We ran r2SCAN on Mn2Ca2C2N [C2/m, no. 12] (remark: metallic, and in good metals electrons carry most of the heat) and found that its bulk over shear modulus is 1.81, its longitudinal sound speed is 6.64 km/s, its transverse sound speed is 3.74 km/s, its mean sound speed is 4.17 km/s, its Debye temperature is 528 K and its minimum lattice thermal conductivity is 1.4 W/(m K).
We ran r2SCAN on Al3FeHf2 [P63/mmc, no. 194] and found that its field gradient Vzz (Hf) is -1.21 ×10²¹ V/m², its field gradient's asymmetry (Hf) is 0.82, its quadrupole coupling size (Hf) is 98.6 MHz, its highest NQR line (Hf) is 19.6 MHz, its field gradient Vzz (Fe) is 1.73 ×10²¹ V/m² and its field gradient's asymmetry (Fe) is 0.67.